1. TaPd4 [I4/m]: DFT (PBEsol) G-modulus 79 GPa, modulus of elasticity 212 GPa
2. tetragonal Li$_{2}$MgCd$_{4}$SiTe$_{8}$ [I$\bar{4}$m2]: r²SCAN+rVV10 G-modulus 11 GPa, modulus of elasticity 31 GPa
3. orthorhombic BiHfVO$_{6}$ [P2$_{1}$2$_{1}$2]: r2SCAN meta-GGA G-modulus 31 GPa, modulus of elasticity 84 GPa
4. orthorhombic FeNiPt [Imm2]: r2SCAN meta-GGA G-modulus 78 GPa, modulus of elasticity 209 GPa
5. monoclinic RbTlIn$_{2}$TeSe$_{3}$ [C2]: r²SCAN+rVV10 G-modulus 15 GPa, modulus of elasticity 39 GPa
6. orthorhombic hafnium tungstate (HfW$_{2}$O$_{8}$) [Cmmm]: r²SCAN+rVV10 G-modulus 72 GPa, modulus of elasticity 191 GPa
7. trigonal Bi$_{2}$PdGeSb$_{2}$O$_{12}$ [P312]: r²SCAN+rVV10 G-modulus 70 GPa, modulus of elasticity 183 GPa
8. TlIn3F6 [P4/mmm]: r²SCAN+rVV10 G-modulus 10 GPa, modulus of elasticity 28 GPa
9. V3B8 [C2/m]: DFT (PBEsol) G-modulus 248 GPa, modulus of elasticity 576 GPa
10. orthorhombic Ba$_{4}$NiO$_{5}$ [Immm]: r²SCAN+U G-modulus 43 GPa, modulus of elasticity 110 GPa
11. ScHf3Zr2CuTe2 [Amm2]: r²SCAN+rVV10 G-modulus 67 GPa, modulus of elasticity 169 GPa
12. trigonal SrZn$_{2}$Sb$_{2}$ [P$\bar{3}$m1]: r²SCAN+rVV10 G-modulus 17 GPa, modulus of elasticity 45 GPa
13. Re8CuBe5 [P4/mmm]: r2SCAN meta-GGA G-modulus 116 GPa, modulus of elasticity 301 GPa
14. monoclinic lithium nickel oxide (LiNiO$_{2}$) [P2$_{1}$/m]: r²SCAN+U G-modulus 87 GPa, modulus of elasticity 215 GPa
15. monoclinic ordered Mg$_{0.75}$Zn$_{0.25}$Sb [P2$_{1}$]: r²SCAN+rVV10 G-modulus 21 GPa, modulus of elasticity 55 GPa
16. Y5RhAu9 [I4]: r2SCAN meta-GGA G-modulus 38 GPa, modulus of elasticity 102 GPa